InS (Pnnm)
functional: mBEEF
calculated band gap: 1.84 eV
experiment: band gap = 2.07 eV (β, orthorhombic, indirect)

Gd-Hg-Ga compound GdHgGa (P63/mmc, #194)
functional: r²SCAN
density of states within about 0.2 eV of the Fermi energy: 0.390 states/eV per atom
near-E_F spin polarization: 2.22 %
largest atomic spin magnetic moment: 6.942 Bohr magnetons

ZrMo2Se4Te2 (Cm, #8), (010) biaxial strain, ε = -1.5%
functional: r2SCAN+rVV10
maximum first-shell bond length around selenium: 2.707 angstrom
relative change in the (010) interplanar spacing: 1.807 %

Co-Sn-Al compound Co7SnAl4 (P-3m1, #164)
functional: r²SCAN
remark: doubtful
single-crystal elastic constant C44: 64.68 GPa
ν (Hill average): 0.275
longitudinal wave velocity of the polycrystalline aggregate: 6.047 km/s
transverse wave speed c_T in a polycrystalline solid: 3.370 km/s
Debye temperature Θ_D from the average sound velocity: 482.8 K

D019 Fe3Ga
functional: r²SCAN
magnetic moment per atom: 1.79 μ_B/atom

Ta3Nb2VAs3P3 (C2), +1.5% uniaxial strain along [001]
functional: r²SCAN
volume: 16.4 Å³/atom

Hf2PdP (hafnium palladium phosphide) (Cmcm, #63)
functional: GGA-PBEsol
calculated band gap: 0.00 eV

CaAg2CuF8 (calcium silver copper fluoride) (I-4, #82)
functional: r²SCAN
volume: 12.6 Å³/atom